{"formula": "one Br atom on free-standing graphene with a divacancy", "xc": "r²SCAN+rVV10", "remark": "r2SCAN+rVV10 missed the one such barrier measured; bonds of the sheet break open; the atom probably desorbs more easily than it passes", "permeation barrier across the sheet relative to the landing site [eV]": 1.85}
{"formula": "single Ga atom on freestanding 1T-HfSe₂ monolayer with two Se vacancies at nearest sites on opposite faces", "xc": "r²SCAN+rVV10", "remark": "not checked against measurements; may not be converged; the empty opening is metastable; assumes that the spin changes freely; leaving the opening costs more", "through-sheet diffusion barrier from where the atom lands [eV]": 0.14}
{"formula": "Zr (single atom) / free-standing pristine 1L InSe", "xc": "r²SCAN+rVV10", "remark": "not checked against measurements; may not be converged; a trap on the path costs more to leave; the highest hop lies on one face, not in the crossing; this method shows no barrier at that structure", "through-sheet diffusion barrier from where the atom lands [eV]": -0.05}
{"formula": "isolated Au atom on substrate-free 1H-MoSe₂ single layer with two side-by-side through-thickness Se divacancies", "xc": "RPBE on r²SCAN+rVV10 geometries", "remark": "not checked against measurements; leaving the opening costs more", "through-sheet diffusion barrier from where the atom lands [eV]": 1.08}
{"formula": "one Mn atom on free-standing pristine monolayer 1H-WSe2, at 2% biaxial tension", "xc": "rev-vdW-DF2 on r²SCAN+rVV10 geometries", "remark": "not checked against measurements; assumes that the spin changes freely", "through-sheet diffusion barrier from where the atom lands [eV]": 0.64, "barrier to cross the sheet from its most stable binding site [eV]": 1.45}
{"formula": "one Sr adatom on free-standing monolayer h-BN with a four-atom hole (one N and its three neighbours) whose 6 rim atoms each carry one H", "xc": "RPBE on r²SCAN+rVV10 geometries", "remark": "not checked against measurements", "through-sheet diffusion barrier from where the atom lands [eV]": 1.98}
{"formula": "single Ga atom on freestanding 1T-PtSe₂ monolayer with two Se vacancies at nearest sites on opposite faces", "xc": "r²SCAN+rVV10", "remark": "not checked against measurements; leaving the opening costs more", "through-sheet diffusion barrier from where the atom lands [eV]": 1.01}
{"formula": "one Co atom on free-standing monolayer 1T-PtS2 with two S vacancies, one in each face and as close as they can be", "xc": "HSE06+rVV10 on r²SCAN+rVV10 geometries", "remark": "not checked against measurements; the empty opening is metastable; assumes that the spin changes freely; leaving the opening costs more", "through-sheet diffusion barrier from where the atom lands [eV]": 0.45}
{"formula": "Zr adatom on free-standing 1L 1H-MoSe₂ with one V_Mo point defect", "xc": "HSE06+rVV10 on r²SCAN+rVV10 geometries", "remark": "not checked against measurements; a trap on the path costs more to leave; leaving the opening costs more; this method shows no barrier at that structure", "through-sheet diffusion barrier from where the atom lands [eV]": -0.07}
{"formula": "one H atom on free-standing monolayer h-BN with a four-atom hole (one N and its three neighbours) whose 6 rim atoms each carry one H", "xc": "rev-vdW-DF2 on r²SCAN+rVV10 geometries", "remark": "r2SCAN+rVV10 missed the one such barrier measured; changing places with one of the sheet's atoms may be far easier; partly strain, at r2SCAN+rVV10's lattice constant", "permeation barrier across the sheet relative to the landing site [eV]": 0.14, "TS energy for crossing the sheet (free-atom reference) [eV]": 0.04, "saddle-point energy for passage through the sheet, referenced to ½ H₂ [eV]": 2.46, "saddle-point energy for passage through the sheet, relative to the pristine-sheet adatom [eV]": 0.11}
{"formula": "single Ti adatom on free-standing pristine monolayer h-BN under 6% biaxial tensile strain", "xc": "rev-vdW-DF2 on r²SCAN+rVV10 geometries", "remark": "not checked against measurements; assumes that the spin changes freely", "through-sheet diffusion barrier from where the atom lands [eV]": 2.94}
{"formula": "single Sc atom on freestanding 1T-HfSe₂ monolayer with two Se vacancies at nearest sites on opposite faces", "xc": "RPBE on r²SCAN+rVV10 geometries", "remark": "not checked against measurements; may not be converged; the empty opening is metastable", "through-sheet diffusion barrier from where the atom lands [eV]": 1.34}